DD-PBE0 on HSE06 geometries predicts that Cd<sub>In</sub> in bixbyite In<sub>2</sub>O<sub>3</sub> (charge 0, spin 1/2, on the In site with 6 O at a mean 2.19 Å, about C2 symmetry, nucleus: In with 6 O at 2.13 to 2.23 Å, 2.22 Å from the atom with the most spin, mean of 2 alike) has a NQCC of ¹¹⁵In of 124 MHz and an atomic spin population (Voronoi partitioning) of -0.002 electrons.
DD-PBE0 on HSE06 geometries predicts that W on In's site next to Zn on Ga's site in InGaZnO4 in P2/m (Ga and Zn ordered in rows, charge +1, spin 1/2, on the In site with 6 O at a mean 2.19 Å, about C1 symmetry, nucleus: In with 6 O at 2.14 to 2.31 Å, 3.34 Å from the atom with the most spin, mean of 2 alike) has a NQCC of ¹¹⁵In of 224 MHz and an atomic spin population (Voronoi partitioning) of 0.015 electrons.